First-principles data

Fe5B2 in Cmmm, (100) surface, 4.3 Å film / PBEsol+DMFT / highest long-lived on-site d-electron moment in the paramagnetic (PM) phase 2.716 μ_B / highest instantaneous on-site magnetic moment of the d electrons 2.878 μ_B
Tl5BiSe4 in C2/m, (010) surface, 4.3 Å film / r2SCAN (remark: doubtful: it includes the strain energy of another functional's geometry) / surface energy 0.2 J m-2
Nb<sub>4</sub>B<sub>2</sub>SnAs (11-20) surface in P-6m2, #187, thickness t = 8.3 Å / HSE06 / calculated energy band gap 0.0 eV
Ga<sub>4</sub>AlP<sub>4</sub>As (100) surface in I-4m2, #119, thickness t = 7.8 Å / mBEEF / VBM depth below vacuum 5.7 eV
MgIn<sub>2</sub>Se<sub>4</sub> in P-42m, #111, neutral magnesium vacancy, supercell size: 28 atoms, reference: pure elements / HSE06 (remark: doubtful: it includes the strain energy of another functional's geometry) / formation enthalpy 4.4 eV
LaAu10Ag2 in P-1, Cd substituting for Au (site 5 of 6), 1 in 20 / r2SCAN / electronic DOS in a window of about ±0.4 eV centered on the Fermi energy 0.304 states/eV per atom
Zr<sub>2</sub>V<sub>3</sub>Cr in R-3m, #166, tantalum-on-zirconium substitution, site fraction 1/8 / r2SCAN / substitutional energy -0.4 eV
Pt<sub>5</sub>Se<sub>6</sub>Te<sub>4</sub> in P3m1, #156, sulfur-on-selenium substitution (site 4 of 6), site fraction 1/18 / r²SCAN+D3(BJ) / electronic DOS in a window of about ±0.4 eV centered on the Fermi energy 0.301 states/eV per atom
Li<sub>2</sub>SiO<sub>3</sub> (110) surface in Cmc2<sub>1</sub>, #36, thickness t = 4.7 Å / PBEsol+D3(BJ) / electron affinity χ 1.6 eV
ZrCuSiAs-type LaZnAsO, cadmium-on-zinc substitution, site fraction 1/8 / HSE06 (remark: doubtful: it includes the strain energy of another functional's geometry) / substitutional energy 0.5 eV
Fr<sub>5</sub>HF<sub>4</sub> (100) surface in I4/m, #87, thickness t = 9.7 Å / HSE12+SOC / electron affinity χ 0.6 eV
RbPS<sub>3</sub> in Immm, #71, neutral sulfur vacancy (3-fold site), supercell size: 40 atoms, reference: pure elements / rVV10 (remark: doubtful: it includes the strain energy of another functional's geometry) / formation enthalpy 1.0 eV
Y5Si3 in P63/mcm, Co substituting for Si, 1 in 12 / AM05 / electronic DOS in a window of about ±0.4 eV centered on the Fermi energy 0.753 states/eV per atom
CrB-type SrGe, barium-on-strontium substitution, site fraction 1/16 / PBEsol / electronic DOS in a window of about ±0.4 eV centered on the Fermi energy 0.414 states/eV per atom
OsOF<sub>3</sub> in Cmcm, #63 / r²SCAN+D3(BJ)-ATM / mean atomic volume 12 Å³/atom
TiPdP, slab cut parallel to the (001) plane, approximately 11 Å thick, indexed in the ordered unit cell, with Zr on the outermost Ti sites / r2SCAN / workfunction 3.5 eV